orthorhombic Y2NiMn5O12 (space group Immm) / r2SCAN meta-GGA / calculated E_gap: 0.0 eV